Q: What does r2SCAN give for the O_C–H complex near the interface between SiO2 and the polar faces of 4H-SiC (depth 4.2 Å in the 4H-SiC, SiO2 on Si-face (0001), interface 1) (remark: one site in one model; not checked against measurements)?
A: The reaction energy ΔE for passivation with H2 molecules as the atom reservoir (ΔE < 0 if exothermic, EF at midgap in 4H-SiC) is 0.03 eV.

Task: estimate the r2SCAN result for a Zn atom (bonded to 4 O; 3.99 Å from the defect) at an O vacancy (charge 0; the missing O was bonded to 3 In and 1 Zn; nearest metals In at 2.0 Å, In at 2.2 Å, In at 2.5 Å, Zn at 3.3 Å and In at 3.5 Å) in non-crystalline In-Zn oxide of metal composition In:Zn = 5:1 (remark: such values missed their lab check; a learned potential made the glass; it may ionize in a larger cell).
Answer: zinc-67 quadrupolar coupling C_Q 24.6 MHz and electric field gradient asymmetry parameter 0.72

Task: estimate the r2SCAN result for vacancy-mediated rhodium diffusion in tantalum carbide (TaC) [Fm-3m, No. 225] (C sublattice, paired with V_C, rich limits at the elemental references or the onset of spontaneous vacancy formation, other compounds not considered) (remark: this method missed its lab check; diffusion in real samples may be far faster).
Answer: Ta-rich activation energy for diffusion via equilibrium vacancies 2.99 eV and C-rich activation energy for diffusion via equilibrium vacancies 3.62 eV

Task: estimate the rev-vdW-DF2 result for SiFI3* → SiFI2* + I* on the Ni/Si-terminated NiSi(010) surface (lattice parameters b < a < c) (remark: this method missed its lab check; it probably has a faster way to split; no saddle, as the path falls straight to the products; a reactant or product has no intact minimum).
Answer: apparent barrier along the proposed path, referenced to the gas-phase reactant -1.36 eV

Task: estimate the r2SCAN + defect scattering theory result for Al on Si's site near Si on Co's site in cobalt disilicide (CoSi2) [Fm-3m, No. 225] (remark: not checked against measurements).
Answer: specific residual resistivity (dilute limit) 7.04 μΩ cm per at.%

Q: What does DD-r2SCAN give for the (V_Si + H_i) complex in β-silicon nitride [P63/m, No. 176] (spin state with total moment 1 μB for defect charge -2 and 0 μB for defect charge -3) (remark: one charge is never the lowest (negative U); from an extrapolated curve; such barriers missed their lab check, and real ones can be far lower)?
A: The classical barrier to hole trapping by the defect in charge state -3, from configuration-coordinate curves is 1.97 eV.

Task: estimate the HSE06+rVV10 on r2SCAN+rVV10 geometries result for an Li adatom on monolayer 1H-MoS2 (free-standing, one S vacancy in the upper face) under 6% biaxial tension (adsorbed state reached from the upper face, periodic substrate layer of 80 atoms).
Answer: highest occupied molecular orbital (HOMO) energy with respect to the vacuum on the atom's side of the sheet -5.78 eV and E_LUMO vs. vacuum level on the side with the atom -4.93 eV

Q: What does r2SCAN+rVV10 give for a suspended 8-cation-layer-thick TiO2 membrane cut parallel to the (100) plane of anatase (I41/amd) (2×1 supercell, on each face 2 × (3 O → 2 N) per 72 Å²) (remark: not checked against measurements; the k-mesh can miss a band edge)?
A: The electron affinity measured from the bulk EC to the mean of the two surface vacuum levels is 4.21 eV.

Task: estimate the r2SCAN+rVV10 result for V_O near the interface of amorphous HfO2 deposited on monolayer WSe2 (a-HfO2 side, 2.0 Å from interface 1, site with 3 Hf nearest neighbors) (remark: one site in one model; a metastable level in HSE06; the same calculation in HSE06 missed its lab check).
Answer: Fermi level at the +1/0 charge-state crossover, relative to the monolayer WSe2 VBM 1.39 eV

Q: What does PBEsol on r2SCAN geometries give for substitutional lithium on an tungsten site in a-W64B20N16 (site average) (remark: not checked against measurements; a learned potential made the glass)?
A: The substitution energy with bulk Li and bulk W as reference states is 0.57 eV.

Q: What does r2SCAN+rVV10//rev-vdW-DF2 give for the elementary step CH3CH2OH* → CH3CH2O* + H* on the Ru(0001) surface precovered by 3.1 Me-amd nm⁻² (1.59 nm² cell, Me-amd: N,N'-dimethylacetamidinate) (remark: not checked against measurements)?
A: The reaction energy at infinite separation of the adsorbed species is -0.35 eV.

Task: estimate the r2SCAN+rVV10 result for wurtzite ZnO with Ca on 25% of the cation sites ((0001) film at +2% biaxial strain, one quasi-random Zn36Ca12O48 cell) (remark: not checked against measurements).
Answer: a-axis length 3.438 Å and c-axis length 5.049 Å

Task: estimate the RPBE//rev-vdW-DF2 result for Si2H6* dissociation to SiH3SiH2* + H* on the (112) face of Si-terminated tetragonal MoSi2 carrying 2.4 (CH3)3CN per nm² (simulation cell of 1.65 nm² in the surface plane) (remark: the reactant is unbound in this method, so this means little).
Answer: ETS − EIS, with the adsorbed reactant as initial state 1.31 eV

Q: What does r2SCAN give for a Ga atom (bonded to 4 O; 3.75 Å from the defect) at interstitial H (charge -1; as a hydroxyl; nearest metals Zn at 2.6 Å, Zn at 2.6 Å, In at 2.6 Å, In at 2.6 Å and Ga at 2.7 Å) in amorphous In-Ga-Zn-O (In:Ga:Zn = 5:1:3) (remark: such values missed their lab check; a learned potential made the glass; metals trap two of the electrons, and in HSE06 such forms are almost never as stable as charge +1; includes a lasting rearrangement of the glass)?
A: The ⁷¹Ga quadrupole coupling C_Q (eQV_zz/h) is 24.3 MHz and the electric field gradient asymmetry parameter is 0.41.

Task: estimate the r2SCAN on rescaled PBEsol geometries result for decohesion at a (0001) layer of platinum atoms substituting for cobalt in cobalt (Co) [P63/mmc, No. 194] (1 Pt per 4 primitive in-plane unit cells (planar density 4.78 × 10¹⁴ cm⁻²), electrically neutral cell, fracture plane between layers initially 1.98 Å apart) (remark: the same calculation in PBEsol missed its lab check).
Answer: E_seg per Pt atom (bulk → relaxed cleavage surface, negative values weaken cohesion) -0.59 eV and relative change in relaxed W_sep vs. the pure crystal -10.2 %

Task: estimate the PBEsol on rescaled r2SCAN geometries result for a freestanding 0.87-nm-thick (111)-oriented thin film of titanium disilicide (TiSi2) [Fddd, No. 70] (shortest axis a, longest axis c, slab of 14 atomic planes terminated by Si on both sides, cut 0.28 Å above the next Si plane, top face carrying an ordered H layer at 4.4 atoms nm⁻², at 300 K with current in the [10-1] direction) (remark: not checked against measurements).
Answer: ballistic conductance per unit width for a Fermi level shift of -0.2 eV 4.45 G₀/nm, ballistic conductance per unit width for a Fermi level shift of -0.1 eV 3.97 G₀/nm, ballistic conductance per unit width for a Fermi level shift of +0.1 eV 3.78 G₀/nm and ballistic conductance per unit width for a Fermi level shift of +0.2 eV 3.41 G₀/nm

Task: estimate the r2SCAN with HSE06 band edges result for Cu on Mg's site in MgZnO2 [Pmc21] (an ordered alloy, in the growth that favours it most, with chemical potentials relative to the elements of 0 eV for Cu and -4.38 eV for Mg) (remark: the host itself is unstable; the chemical potentials are unsure; not checked against measurements).
Answer: defect formation energy at the valence band maximum (q = +1) -0.65 eV, defect formation energy at the valence band maximum (q = 0) 0.65 eV, defect formation energy at the valence band maximum (q = -1) 3.94 eV and midgap formation energy 0.65 eV

Task: estimate the r2SCAN result for a Ga atom (bonded to 4 O; 3.94 Å from the defect) at interstitial H (charge -1; as H on metal; nearest metals Zn at 1.6 Å, Ga at 1.7 Å, Ga at 3.0 Å, Ga at 3.1 Å and Ga at 3.6 Å) in non-crystalline Ga-Zn oxide of metal composition Ga:Zn = 5:1 (remark: not checked against measurements; a learned potential made the glass; usually not the lowest form at this charge; without the cell's charged background, about 0.2 eV higher per unit of positive charge; with the core hole its sign may differ).
Answer: initial-state Ga 1s binding energy relative to the average for gallium in the defect-free film 0.11 eV and ΔEB(Ga 1s, initial state) with respect to the same site in the defect-free cell -0.02 eV

Q: What does BEEF-vdW on rescaled rev-vdW-DF2 geometries give for an atomic O adlayer on the Si-terminated ZrSi2(021) surface (axes c < a < b, 4.9 O atoms/nm²) (remark: the same calculation in rev-vdW-DF2 missed its lab check on pure metals)?
A: The average O adsorption energy referenced to gaseous H2O less H2, negative if exothermic is -1.20 eV.

Q: What does PBE0-D3(BJ)//ωB97X-D3(BJ) give for the gas-phase ligand exchange NiCl2 + In(CH3)3 → Ni(CH3)Cl + In(CH3)2Cl (remark: not checked against measurements)?
A: The molar reaction enthalpy ΔrH at T = 298 K is -6.6 kJ/mol.

Task: estimate the r2SCAN+rVV10 result for a single N adatom on Rh(100) (remark: the program warned about an electronic state).
Answer: nearest-neighbour distance to Rh at the saddle point for the most facile hop 1.79 Å, Δz from the clean surface's topmost atom, at the saddle point of the hop with the lowest activation energy 1.24 Å, Bader charge at the saddle point of the lowest-barrier hop -0.63 e and absolute Hirshfeld spin moment of the adatom at the saddle point of the easiest hop 0.00 Bohr magnetons

Q: What does PBEsol on r2SCAN geometries give for substitutional phosphorus on an tantalum site in a-Ta4N (site average) (remark: not checked against measurements; a learned potential made the glass; some hops don't start from their lowest state; some hops end in hardly any well; sites were chosen for an easy hop of the host's atom)?
A: The activation barrier for a jump into an adjacent vacant Ta site is 1.66 eV.

Task: estimate the rev-vdW-DF2//r2SCAN+rVV10 result for the etch step CF4(g) → CF3 (near the surface, with no covalent bond to it) + F (on 1 Ga) (CF4 breaking its C-F bond) on clean GaP(110) surface (lateral cell area of 1.25 nm²) (remark: not checked against measurements; a spin crossing wasn't calculated).
Answer: energy barrier from the adsorbed state 1.93 eV, transition-state energy relative to the separated reactants 1.77 eV and overall barrier (largest rise from any state to a later one) 1.93 eV

Task: estimate the LAK ΔSCF on r2SCAN geometries result for an O atom (of a hydroxyl; neighbours Ga at 1.87 Å (which has 5 O), Zn at 2.05 Å (4 O); H at 1.022 Å; 1.02 Å from the defect) at interstitial H (charge +1; as a hydroxyl; nearest metals Ga at 2.4 Å, Ga at 2.5 Å, Zn at 2.6 Å, Zn at 2.7 Å and Ga at 2.9 Å) in amorphous In-Ga-Zn-O (In:Ga:Zn = 1:3:6) (remark: a learned potential made the glass; without the cell's charged background, about 0.2 eV higher per unit of positive charge).
Answer: XPS chemical shift ΔEb of the O 1s level relative to its mean in the defect-free film 1.33 eV